DFT results

Formula	Theory	Result
(11-23) grain boundary in ruthenium doped substitutionally with sulfur at the site of small local atomic volume	LDA (CP2K, on a learned potential's structure)	area-specific resistance 0.8977 fΩ m²
(20-23) grain boundary in Ru with interstitial O at site 3	LDA (Quantum ESPRESSO, on a learned potential's structure)	E_seg per defect -1.01 eV
Σ = 13 (510) copper grain boundary with O inserted into interstice 2	r²SCAN	E_seg per defect -1.21 eV; grain boundary energy 0.361 J m-2; grain boundary excess volume 0.484 Å; area-specific resistance 0.4886 fΩ m²
B_Ge at the a-Ti0.33(Si,Ge)0.67/Si0.5Ge0.5 interface (layer 2, site 4, neighbors: 1 Ti + 3 Ge + 1 Si, sample 4)	a tunnelling model on r2SCAN (VASP, relaxed)	log10(ρc [Ω·cm²]) -9.14